Calculated properties

| Formula | Space group | Case | Functional | Result |
|---|---|---|---|---|
| MoPt2-type WPt₂ | - | - | r2SCAN+D3(BJ)-ATM | near-Fermi-level density of states (DOS, window half-width ≈ 0.2 eV) 0.532 states/eV per atom; average electron speed at the Fermi level 5.869 10⁵ m/s |
| YCd₂ | P6/mmm, no. 191 | - | PBEsol | near-Fermi-level density of states (DOS, window half-width ≈ 0.2 eV) 0.695 states/eV per atom; average electron speed at the Fermi level 5.363 10⁵ m/s |
| Sc₂HfN | Immm, no. 71 | - | PBEsol | near-Fermi-level density of states (DOS, window half-width ≈ 0.2 eV) 0.819 states/eV per atom; average electron speed at the Fermi level 2.808 10⁵ m/s; modulus of rigidity (Hill average) 39.21 GPa; Young's modulus E in the Hill approximation 104.8 GPa; direction-averaged Drude plasma frequency 3.526 eV; direction-averaged ρλ 13.47 10⁻¹⁶ Ω m² |
| PtRh2Cu | Cmmm | - | r2SCAN+SOC | near-Fermi-level density of states (DOS, window half-width ≈ 0.2 eV) 1.448 states/eV per atom; average electron speed at the Fermi level 2.985 10⁵ m/s |
| GaP (gallium monophosphide) | P6₃/mmc, no. 194 | at 2 gigapascals | r2SCAN+rVV10 | near-Fermi-level density of states (DOS, window half-width ≈ 0.2 eV) 0.319 states/eV per atom; average electron speed at the Fermi level 7.255 10⁵ m/s |
| Mo6CoCu | Pm-3 | - | r²SCAN | near-Fermi-level density of states (DOS, window half-width ≈ 0.2 eV) 0.746 states/eV per atom; spin polarization around the Fermi energy -15.94 % |
| Ga₂Al₂N₃P | P3m1, no. 156 | ε_[11̄00] = +0.8%, uniaxial | MGGAC | near-Fermi-level density of states (DOS, window half-width ≈ 0.2 eV) 0.034 states/eV per atom |
| ordered In₀.₅Ga₀.₅P₀.₅Sb₀.₅ | P3m1, no. 156 | lattice parameters set to InGaAsSb values | HSE06 | near-Fermi-level density of states (DOS, window half-width ≈ 0.2 eV) 0.064 states/eV per atom |
| L12 NbRh₃ | - | -3% equibiaxial strain in (111), other strain components zero | HISS | near-Fermi-level density of states (DOS, window half-width ≈ 0.2 eV) 0.299 states/eV per atom; average electron speed at the Fermi level 7.879 10⁵ m/s; ΔE vs. the undeformed cell 66.12 meV/atom; average of the two in-plane principal stresses (tension taken as positive) -27.25 GPa |
| BaPdCdGa | R3m | - | r²SCAN | near-Fermi-level density of states (DOS, window half-width ≈ 0.2 eV) 0.574 states/eV per atom; average electron speed at the Fermi level 5.079 10⁵ m/s |
| V₂O | P3̄m1, no. 164 | - | r²SCAN | near-Fermi-level density of states (DOS, window half-width ≈ 0.2 eV) 0.645 states/eV per atom; average electron speed at the Fermi level 2.615 10⁵ m/s; direction-averaged Drude plasma frequency 3.866 eV; unscreened plasma energy in the basal plane 4.544 eV; ωp ∥ c 1.879 eV; direction-averaged ρλ 11.81 10⁻¹⁶ Ω m² |
| InB4P4Sb | Imm2 | - | r²SCAN | near-Fermi-level density of states (DOS, window half-width ≈ 0.2 eV) 0.059 states/eV per atom |